Simulation summary

compound & space group & case & theory & remark & result \\
\hline
ZnRu$_{4}$V$_{3}$ & R$\bar{3}$m & (11$\bar{2}$0) surface, 4.2 Å film & DFT (PBEsol) & - & density of states N(E) averaged over approximately E$_{F}$ ± 0.2 eV 0.968 states/eV per atom \\
Ti8ZnSb2 & P-1 & neutral Zn-on-Ti antisite (site 1 of 4), 33-atom cell, from the pure elements & PET-OMAD-S (machine-learned potential) & - & defect formation enthalpy ΔH$_{f}$ 0.3 eV \\
Cd5HgSe6 & P31m & - & hybrid DFT (HSE06) & - & formation energy -0.7 eV per atom \\
Sn4SbAs2 & I-42m & (101) surface, 15.7 Å film & HSE12s & - & computed E$_{gap}$ 0.0 eV \\
Cu$_{2}$Ni$_{3}$Co & P4mm & - & r2SCAN+rVV10 & doubtful: it includes the strain energy of another functional's geometry & formation energy 0.1 eV per atom \\
GaZr$_{3}$O & Cmcm & - & SevenNet-0 (machine-learned potential) & - & lowest zone-centre optic mode frequency (negative when imaginary) 70.13 cm^-1 \\
LuCuO3 & Pnma & (100) surface, 9.1 Å film & DFT (PBEsol) & - & CBM depth below vacuum 5.8 eV \\
zinc-blende ZnS & - & Nb-for-Zn substitution ($\mathrm{Nb_{Zn}}$), 1 in 16 & DFT (r2SCAN) & - & unit-cell parameter a 5.413 Å; mean distance between the dopant and its 4 nearest neighbours 2.418 Å; atomic volume change ΔΩ/Ω$_{0}$ 1.577 % \\
AlSiCN & P3m1 & (11$\bar{2}$0) surface, 10.8 Å film & DFT (PBEsol) & - & CBM depth below vacuum 3.4 eV \\
RhSi$_{3}$As$_{2}$ & P1 & Pt-for-Rh substitution ($\mathrm{Pt_{Rh}}$) (site 2 of 2), 1 in 6 & DFT (PBEsol) & - & substitutional energy 0.3 eV \\
Ge2VF8 & C2/m & - & r2SCAN+D3(BJ)-ATM & - & largest local spin magnetic moment μ$_{spin}$ 0.835 μ_B \\
PtMo$_{4}$Ta$_{5}$ & P4/mmm & (1 0 1) surface, 6.3 Å film & DFT (r2SCAN) & - & WF 3.7 eV \\
Sc$_{3}$PTe & P2$_{1}$/m & (0 1 0) surface, 5.8 Å film & r2SCAN+SOC & doubtful: it includes the strain energy of another functional's geometry & surface energy σ 1.3 J/m^2 \\
Ni$_{13}$V$_{2}$ & P$\bar{1}$ & (0 0 1) surface, 12.3 Å film & hybrid DFT (HSE06) & doubtful: it includes the strain energy of another functional's geometry & surface energy σ 2.4 J/m^2 \\
InSb$_{5}$Te$_{9}$ & P3m1 & Si-for-Sb substitution ($\mathrm{Si_{Sb}}$) (site 4 of 5), 6.67% Si & rVV10 & - & computed occupied-unoccupied gap 0.000 eV \\
CuNiF$_{6}$ & R$\bar{3}$ & (11$\bar{2}$0) surface, 4.9 Å film & DFT (r2SCAN) & - & CBM depth below vacuum 8.6 eV \\
CrHf$_{2}$N$_{3}$ & P$\bar{3}$m1 & Mn-for-Cr substitution ($\mathrm{Mn_{Cr}}$), 1 in 8 & hybrid DFT (HSE06) & - & cell spin magnetic moment 20.12 μ_B; largest local spin magnetic moment μ$_{spin}$ 4.198 μ_B \\
tetragonal Nb$_{4}$N$_{3}$ & - & Mg-for-Nb substitution ($\mathrm{Mg_{Nb}}$) (5-fold site), 25% Mg & r2SCAN+D3(BJ) & - & density of states N(E) averaged over approximately E$_{F}$ ± 0.4 eV 0.280 states/eV per atom \\
Co$_{2}$Mg$_{2}$Si & P4/mbm & - & hybrid DFT (HSE06) & doubtful: it includes the strain energy of another functional's geometry & formation energy 0.0 eV per atom \\
TiCuAl6 & Cmmm & neutral Ti vacancy, 32-atom cell & r2SCAN+rVV10 & - & density of states N(E) averaged over approximately E$_{F}$ ± 0.4 eV 0.375 states/eV per atom \\
Sn$_{2}$Co$_{2}$CuAg$_{3}$ & R$\bar{3}$m & neutral missing Co atom ($\mathrm{V_{Co}}$), 32-atom cell & DFT (PBEsol) & doubtful & cell spin magnetic moment 1.164 μ_B \\
PrPd2Si2 & I4/mmm & (100) surface, 4.1 Å film & DFT (PBEsol) & not the ground state & average nearest-neighbour interatomic distance 2.487 Å; slab thickness d between the centres of the outermost atoms 2.309 Å; minimum interatomic distance 2.382 Å \\
GaMn$_{2}$Cr & Fm$\bar{3}$m & neutral missing Mn atom ($\mathrm{V_{Mn}}$), 32-atom cell, from the pure elements & DFT (PBEsol) & doubtful & defect formation enthalpy ΔH$_{f}$ 1.0 eV \\
Cu$_{7}$Ag$_{2}$ & I4/mmm & - & hybrid DFT (HSE06) & - & density of states N(E) averaged over approximately E$_{F}$ ± 0.2 eV 0.232 states/eV per atom \\